Calculated properties

With transition-state theory on rev-vdW-DF2//r2SCAN+rVV10, we obtain for the reaction [C6H5N]H* + InCp → [C6H5N]In* + CpH (InCp = (cyclopentadienyl)indium) at a full inhibitor layer of aniline (bound by aniline → C6H6N* + ½ H2; 2.6 per nm²) on bare Mo(110) surface (A = 1.54 nm², P = 10 Pa) (remark: not checked against measurements; an unconfirmed saddle; with estimated vibrations) a Arrhenius activation energy of the reaction from the adsorbed state (250 °C) of 1.49 eV, a log10 of the rate constant of the reaction from the adsorbed state in s⁻¹ (250 °C) of -2.3, a log10 of the reverse rate constant in s⁻¹ (250 °C) of 5.6 and a log10 of the reaction probability per collision (250 °C) of -14.7.
Calculations on the reaction Mo(NMe2)3* + H2 → MoH(NMe2)2* + HNMe2 on amorphous TiO$_2$ substrate (OH density 4.1/nm²) after the tetrakis(dimethylamino)molybdenum precursor chemisorbs on O-H* and loses one ligand as dimethylamine to leave O-Mo(NMe2)3* (supercell area of 1.46 nm²) with optB88-vdW//r2SCAN+rVV10 (remark: not checked against measurements; a lower path may exist; one patch of a glass that a learned potential made; the precursor's own reaction is doubtful) yield an activation barrier (from the adsorbed state) of 0.88 eV and a transition-state energy (relative to the separated reactants) of 0.81 eV.